Simulation summary

According to DFT-r2SCAN, Ba$_3$Ag$_2$O$_5$ in Immm, no. 71 has a ρ of 6.67 g/cm^3, a formation energy with respect to competing phases of 7 meV atom⁻¹, a cohesive energy (E$_{coh}$) of 4.47 eV per atom and a DOS at the Fermi level of 0.18 per eV per atom.

At the DFT-r2SCAN level, Rh3Si in Pnma shows a ρ of 10.48 g/cm^3, a formation energy with respect to competing phases of 33 meV atom⁻¹, a cohesive energy (E$_{coh}$) of 5.78 eV per atom and a DOS at the Fermi level of 0.53 per eV per atom.

According to DFT-r2SCAN, LiMoAs$_2$O$_7$ in C2, no. 5 has a ρ of 4.43 g/cm^3, a formation energy with respect to competing phases of 172 meV atom⁻¹ and a cohesive energy (E$_{coh}$) of 4.57 eV per atom.

At the DFT-r2SCAN level, Ta$_2$NiP in Amm2, no. 38 shows a ρ of 13.16 g/cm^3, a formation energy with respect to competing phases of 30 meV atom⁻¹, a cohesive energy (E$_{coh}$) of 6.72 eV per atom and a DOS at the Fermi level of 0.39 per eV per atom.

According to r2SCAN+U+rVV10, Sr3Fe2O5 in Immm has a ρ of 5.25 g/cm^3 and a formation energy with respect to competing phases of 13 meV atom⁻¹.

According to r2SCAN+rVV10, Eu$_2$PO$_3$N in P$\bar{3}$m1, no. 164 has a ρ of 6.62 g/cm^3, a formation energy with respect to competing phases of 197 meV atom⁻¹, a cohesive energy (E$_{coh}$) of 5.56 eV per atom and a DOS at the Fermi level of 0.10 per eV per atom.

In experiments on CuFeSe2 (eskebornite, Pm-3m), the density is 5.35 g/cm³ (directly measured). According to r2SCAN+rVV10, copper iron selenide in R3m, no. 160 has a ρ of 5.59 g/cm^3, a cohesive energy (E$_{coh}$) of 3.92 eV per atom and a DOS at the Fermi level of 0.135 per eV per atom.

According to r2SCAN+rVV10, NaTlO$_2$ in R$\bar{3}$m, no. 166 has a ρ of 8.15 g/cm^3, a formation energy with respect to competing phases of -163 meV atom⁻¹ and a cohesive energy (E$_{coh}$) of 3.55 eV per atom.

According to DFT-r2SCAN, BeGeN2 in P41212 has a ρ of 4.75 g/cm^3, a formation energy with respect to competing phases of 49 meV atom⁻¹ and a cohesive energy (E$_{coh}$) of 5.03 eV per atom.

At the DFT-r2SCAN level, CaNp$_2$O$_6$ in C2/c, no. 15 shows a ρ of 8.65 g/cm^3, a formation energy with respect to competing phases of 6 meV atom⁻¹ and a cohesive energy (E$_{coh}$) of 6.49 eV per atom.

According to r2SCAN+rVV10, BeGa$_2$Te$_4$ in I$\bar{4}$, no. 82 has a ρ of 5.52 g/cm^3, a formation energy with respect to competing phases of -8 meV atom⁻¹ and a cohesive energy (E$_{coh}$) of 3.26 eV per atom.

At the r2SCAN+rVV10 level, Bi4Th3O11I2 in Cm shows a ρ of 8.96 g/cm^3, a formation energy with respect to competing phases of 58 meV atom⁻¹ and a cohesive energy (E$_{coh}$) of 5.72 eV per atom.

At the DFT-PBEsol level, V3Te in Pm-3n shows a ρ of 8.17 g/cm^3 and a DOS at the Fermi level of 0.64 per eV per atom.

At the DFT-r2SCAN level, RbMoO(PO$_4$)Cl in P4/nmm, no. 129 shows a ρ of 3.44 g/cm^3, a formation energy with respect to competing phases of -15 meV atom⁻¹ and a cohesive energy (E$_{coh}$) of 5.05 eV per atom.

According to r2SCAN+D4, GeSb$_3$AsTe$_4$ in P3m1, no. 156 has a ρ of 6.41 g/cm^3 and a DOS at the Fermi level of 0.01 per eV per atom.

According to DFT-r2SCAN, LiTlAlF$_5$ in Cc, no. 9 has a ρ of 5.06 g/cm^3, a formation energy with respect to competing phases of 41 meV atom⁻¹ and a cohesive energy (E$_{coh}$) of 4.66 eV per atom.

At the r2SCAN+rVV10 level, Cs$_2$Hg$_3$Te$_4$ in Ibam, no. 72 shows a ρ of 6.67 g/cm^3, a formation energy with respect to competing phases of -15 meV atom⁻¹ and a cohesive energy (E$_{coh}$) of 2.16 eV per atom.

At the DFT-r2SCAN level, lithium zirconium nitride in R$\bar{3}$m, no. 166 shows a ρ of 4.21 g/cm^3.

At the r2SCAN+rVV10 level, LaPtAs in I4$_1$md, no. 109 shows a ρ of 10.08 g/cm^3, a formation energy with respect to competing phases of 28 meV atom⁻¹, a cohesive energy (E$_{coh}$) of 5.91 eV per atom and a DOS at the Fermi level of 0.42 per eV per atom.

When UFe4Al8 (I4/mmm) is measured, the density is 5.83 g/cm³ (ThMn12 type). At the DFT-r2SCAN level, UFe4Al8 in I4/mmm shows a ρ of 5.88 g/cm^3, a formation energy with respect to competing phases of -27 meV atom⁻¹, a cohesive energy (E$_{coh}$) of 4.38 eV per atom and a DOS at the Fermi level of 0.53 per eV per atom.

According to DFT-r2SCAN, LaAl$_2$Si$_2$ in P$\bar{3}$m1, no. 164 has a ρ of 3.80 g/cm^3, a formation energy with respect to competing phases of -6 meV atom⁻¹, a cohesive energy (E$_{coh}$) of 4.55 eV per atom and a DOS at the Fermi level of 0.36 per eV per atom.

At the DFT-r2SCAN level, Na$_2$CaH$_4$ in Cmmm, no. 65 shows a ρ of 1.48 g/cm^3 and a formation energy with respect to competing phases of 126 meV atom⁻¹.

According to DFT-r2SCAN, CdPdCl$_4$ in P$\bar{4}$2c, no. 112 has a ρ of 3.75 g/cm^3, a formation energy with respect to competing phases of 65 meV atom⁻¹ and a cohesive energy (E$_{coh}$) of 2.69 eV per atom.

At the DFT-r2SCAN level, LaCu$_5$Si$_3$ in Cmcm, no. 63 shows a ρ of 6.58 g/cm^3, a cohesive energy (E$_{coh}$) of 4.51 eV per atom and a DOS at the Fermi level of 0.37 per eV per atom.

At the DFT-PBE level, BaRu4B4 in P42/n shows a ρ of 8.17 g/cm^3, a formation energy with respect to competing phases of 48 meV atom⁻¹, a cohesive energy (E$_{coh}$) of 6.23 eV per atom and a DOS at the Fermi level of 0.81 per eV per atom.

According to r2SCAN+rVV10, Sr$_2$Bi$_2$O$_4$Te in I4$_1$/amd, no. 141 has a ρ of 5.82 g/cm^3 and a cohesive energy (E$_{coh}$) of 4.45 eV per atom.

In experiments on ThGeO4 (I41/amd), the density is 7.08 g/cm³ (zircon (β), directly measured density). According to DFT-r2SCAN, thorium germanate in I4$_1$/amd, no. 141 has a ρ of 7.09 g/cm^3, a formation energy with respect to competing phases of -9 meV atom⁻¹ and a cohesive energy (E$_{coh}$) of 6.55 eV per atom.

According to DFT-HSE06, La$_2$SbO$_2$ in I4/mmm, no. 139 has a ρ of 6.25 g/cm^3 and a formation energy with respect to competing phases of 27 meV atom⁻¹.

At the DFT-r2SCAN level, MnCuZn in P$\bar{3}$m1, no. 164 shows a ρ of 7.63 g/cm^3, a cohesive energy (E$_{coh}$) of 2.94 eV per atom and a DOS at the Fermi level of 0.374 per eV per atom.

At the DFT-r2SCAN level, BaSrTiReO$_6$ in P4/nmm, no. 129 shows a ρ of 7.32 g/cm^3, a formation energy with respect to competing phases of 14 meV atom⁻¹, a cohesive energy (E$_{coh}$) of 6.19 eV per atom and a DOS at the Fermi level of 0.09 per eV per atom.

According to DFT-r2SCAN, Mn7TaO12 in Im-3 has a ρ of 6.31 g/cm^3, a formation energy with respect to competing phases of 304 meV atom⁻¹, a cohesive energy (E$_{coh}$) of 5.19 eV per atom and a DOS at the Fermi level of 0.14 per eV per atom.

According to DFT-r2SCAN, KEu2Mg4Ge4 in Immm has a ρ of 4.59 g/cm^3, a formation energy with respect to competing phases of 39 meV atom⁻¹, a cohesive energy (E$_{coh}$) of 2.98 eV per atom and a DOS at the Fermi level of 0.41 per eV per atom.